Simulation summary

crystal	space group	case	functional	remark	result
clinopyroxene NaScGe2O6	-	(22-1) facet	DFT (r2SCAN)	-	surface formation energy 1.0 J/m2
HfNb2Mo	Fm-3m	-	DFT (r2SCAN)	-	formation enthalpy 0.1 eV atom⁻¹
Ti3GaC2	P63/mmc	dilute Cd solute	DFT (r2SCAN)	-	solution enthalpy ΔH_sol of cadmium 0.16 eV; enthalpy of solution of Cd at saturation 0.32 eV; volume change per Cd solute atom 4.6 Å3
BaHf(BO3)2	R-3c	-	DFT (r2SCAN)	-	density 5.53 g/cc; E_hull (compound itself excluded from the hull) -35 meV atom⁻¹; cohesion energy 6.99 eV atom⁻¹
tetragonal Hf1 Pd8	I4/mmm	-	DFT (r2SCAN)	-	volume per atom 15 Å³/atom
hexagonal Au1 Zn1	P63/mmc	-	DFT (r2SCAN)	-	density 11.86 g/cc; E_hull (compound itself excluded from the hull) 60 meV atom⁻¹; cohesion energy 2.62 eV atom⁻¹; D(EF) 0.24 per eV per atom
monoclinic C2 Hf2 Zr1	C2/m	(10-1) facet	the study of adsorption in HSE06+D4 (starting from r2SCAN's structures)	-	HSE06-D4 Ead of H -1.055 eV
orthorhombic B1 Fe1 W1	Pnma	(210) facet	DFT (r2SCAN)	on (210), with the saddle 0.20 eV below the gas	r2SCAN E_act for surface dissociation of H2O (gas-phase initial state) 0.00 eV
Zn3TeSe2	Cc	Sb on Se's site	r2SCAN+rVV10, against HSE06's band edges	-	acceptor energy level EA measured from the top of the valence band 0.80 eV; deepest defect level measured from the nearest band edge 0.80 eV; defect luminescence band maximum 1.20 eV; classical barrier for nonradiative carrier capture 1.35 eV
monoclinic ordered In0.75Ga0.25N	Cm	-	DFT (r2SCAN)	-	density 6.74 g/cc; E_hull (compound itself excluded from the hull) 47 meV atom⁻¹; cohesion energy 3.84 eV atom⁻¹
CdGa2SnAs4	I-42m	-	HSE06+D3	-	volume per atom 24 Å³/atom
monoclinic Ag1 Bi5 Nb4 O18	Cm	-	hybrid DFT (HSE06)	-	net magnetic moment μ 0.0 μB per atom
double perovskite Ba2NiMoO6	Fm-3m	neutral O vacancy	r2SCAN+U	-	change in total cell magnetization due to one vacancy 2 Bohr magnetons
monoclinic Li16 O48 Sb1 Ta15	Cm	-	r2SCANh	-	volume per atom 10 Å³/atom
orthorhombic Ga1 O1	Imm2	-	an optimally tuned hybrid (PBE-based)	-	tuned amount of Fock exchange in the short range 37.1 %; spread Ω of the Wannier function used in the optimal tuning 2.08 Å²
trigonal Hf3 Li1 S6	P-3m1	-	rev-vdW-DF2	-	volume per atom 20 Å³/atom
tetragonal ordered Mg0.2Hg0.8Te	I-4m2	-	the study of doping limits (r2SCAN+rVV10, against HSE06's band edges)	-	n-type doping limit below the CBM -0.42 eV; p-type Fermi-level pinning energy above the valence-band maximum -0.13 eV; lower of the n-type and p-type doping limits -0.42 eV
BaAg2Hg2O4	P4/nbm	(100) surface	DFT (r2SCAN)	-	IP 5.9 eV
tetragonal Au2 Ba1 O8 Sr4	I4/mmm	-	DFT (r2SCAN)	-	volume per atom 16 Å³/atom
Mg16O15(O2)	Pmmm	no spin	DFT (r2SCAN)	-	formation enthalpy -2.8 eV atom⁻¹
tetragonal Cu2 Hg1 S4 Sn1	I-4	-	r2SCAN+rVV10	-	volume per atom 21 Å³/atom
orthorhombic Ho1 Te3	Cmcm	(010) facet	r2SCAN+D4	-	surface formation energy 0.2 J/m2
orthorhombic Cu1 K2 Se4 Ta1	Fddd	-	DFT (r2SCAN)	-	net magnetic moment μ 0.0 μB per atom
monoclinic Ba7 Be1 O32 Sn12	Cm	-	r2SCANh	-	theoretical energy gap including spin-orbit interaction 3.39 eV; density 5.82 g/cc; E_hull (compound itself excluded from the hull) 85 meV atom⁻¹